| Compound | Case | Method | Remark | Mean NN distance dNN of Mo [Å] | min. NN distance of Mo [Å] | Longest first-neighbour distance around the molybdenum atom [Å] | Displacement of the Mo atom from its ideal lattice site [Å] | mag. moment/dopant [Bohr magnetons] | Average first-shell distance around the replaced atom in the undoped lattice [Å] |
|---|---|---|---|---|---|---|---|---|---|
| ZnO (P63mc) with Mo on 2.08% of the Zn sites (8.8×10²⁰ cm⁻³) | periodic array of neutral dopants, at the undoped r2SCAN lattice, site symmetry 3m | r2SCAN meta-GGA | not checked against measurements | 1.945 | 1.921 | 2.017 | 0.27 | 2.02 | 1.973 |